DFT results

DFT (PBEsol) predicts that HfAgNiAl [P63mc] has a resistivity at 300 K of 37.5 μΩ cm.
hybrid DFT (HSE06) predicts that tetragonal Eu1 La1 Po2 [#123] (+1.5% shear strain between [001] and [100]) has a density of states within about 0.2 eV of the Fermi level of 0.336 states/eV per atom, a spin polarisation near the Fermi level of 3.01 %, a largest spin moment on one atom of 6.996 μB, an energy relative to the unstrained cell of 0.342 meV/atom and a shear stress of 0.196 GPa.